Calculated properties

At the PBEsol ΔSCF on r2SCAN+rVV10 geometries level, a Cl atom (in Cl4Nb; bonded to Nb, and to Hf of the surface; one of 3 alike) of reacted NbCl5 (split into Cl4Nb (on Hf and O) and Cl (on Hf)) on pristine (-111) facet of m-HfO2 (coverage = 0.76/nm2) (remark: its lab check passed, but had no case like this; other products may be lower) shows a core-level Cl 2p3/2 binding energy (from the vacuum level of the adsorbate-free surface, calibrated to one measured line) of 203.94 eV.

At the r2SCAN+rVV10 level, an isolated slab with 6 metal-atom layers built from bulk ferroelectric Pca21 ZrO2 in the (001) orientation (polar direction c, 1×2 lateral cell, positive face capped with 2 OH⁻ and negative face with 2 H⁺, 2 Al atoms on the Zr sublattice and 1 vacant O site per 53 Å² cell, dopants confined to the outermost cation layer of the negative-polarity face) (remark: not checked against measurements; includes a lasting rearrangement of the host) shows a mean change on doping in the bond vectors of cation layer 1 (counted from the polarization's positive face) of 0.01 Å, a mean change on doping in the bond vectors of cation layer 2 (counted from the polarization's positive face) of 0.01 Å, a mean change on doping in the bond vectors of cation layer 3 (counted from the polarization's positive face) of 0.03 Å, a mean change on doping in the bond vectors of cation layer 4 (counted from the polarization's positive face) of 0.07 Å, a mean change on doping in the bond vectors of cation layer 5 (counted from the polarization's positive face) of 0.30 Å and a mean change on doping in the bond vectors of cation layer 6 (counted from the polarization's positive face) of 0.73 Å.

According to r2SCAN meta-GGA, N on O's site in hexagonal La2O3 in P-3m1 (net spin 0 μB at charge +5 and 1 μB at charge +4) (remark: an unsure charge correction; from an extrapolated curve; such barriers missed their lab check, and real ones can be far lower) has a classical capture barrier from the configuration-coordinate curves (electron capture at charge +5) of 1.35 eV.

According to PW6B95-D3(BJ)//ωB97X-D3(BJ), the metathesis reaction Ga(C2H5)3 + In(CH3)3 → Ga(C2H5)2(CH3) + In(C2H5)(CH3)2 in the gas phase (remark: not checked against measurements) has a reaction enthalpy at 298 K of 0.5 kJ/mol.